With r2SCAN, we obtain for L10-ordered GaMn a volume per atom of 14.2 Å^3/atom.
With r2SCAN, we obtain for an Al3ZnPd4(116) slab (space group I4/mmm, No. 139) an E_surf of 1.50 J/m2.
Calculations on TaCu2TlTe4 (space group C2, No. 5) with r2SCAN+rVV10 yield a bulk modulus B of 24 GPa.
With r2SCAN, we obtain for Ga2KF6 (space group F-43m, No. 216) a volume per atom of 14.3 Å^3/atom.
With PBEsol, we obtain for a WNb3(331) slab (space group Fm-3m, No. 225) an E_surf of 2.81 J/m2.
Calculations on a GaIn2Mg5(301) slab (space group I4/mcm, No. 140) with LDA yield an E_surf of 0.74 J/m2.
Calculations on Ga4ZnMg2 (space group I4/mmm, No. 139) with r2SCAN yield a bulk modulus B of 63 GPa.
With a thermal average over PBEsol's bands (fitted to HSE06's, with spin-orbit coupling), we obtain for PtS (space group P42/mmc) an electron conductivity mass m*c from the HSE06 band structure of 0.363 m₀ and a hole conductivity effective mass (HSE06 bands) of 0.616 m₀.
Calculations on SrN3F (space group P-6m2, No. 187) with PBE0 yield a net spin moment of 0.00 μB/atom.
Calculations on ScNiZn (space group Cmcm) with r2SCAN yield an electrical resistivity due to phonon scattering at 300 K along the least resistive direction of 11.61 μΩ cm, a ratio of the largest to the smallest principal resistivity of 2.01, a r2SCAN electron-phonon resistivity at 77 K in the Ziman approximation of 2.45 μΩ cm, a temperature coefficient of the phonon-limited resistivity at 300 K in r2SCAN of 0.367 % per K, a Drude relaxation time at 300 K (r2SCAN) of 12.4 fs and an unscreened plasma frequency ωp from the r²SCAN functional of 4.79 eV.
With PBEsol, we obtain for Mo6IrSi (space group Pm-3) an E_form of -0.24 eV per atom.
Calculations on an Ir3LiO8(100) slab (space group Cmmm, No. 65) with r2SCAN yield an E_surf of 1.02 J/m2.
With r2SCAN, we obtain for BePo (space group P63mc) a theoretical band-gap energy of 2.13 eV.
Calculations on OsCoRe3 (space group Ama2, No. 40) with r2SCAN yield a density of 19.56 g/cm³, a cohesive energy per atom of 7.10 eV per atom and a N(EF) of 0.573 per eV per atom.
With r2SCAN, we obtain for AuAgGeSe3 (space group Cc, No. 9) a theoretical smallest direct band-gap energy Eg,dir of 1.66 eV.
Calculations on an ordered Mg2.5Zn0.5Ga(321) slab (space group I4/mcm, No. 140) with r2SCAN yield an E_surf of 0.76 J/m2.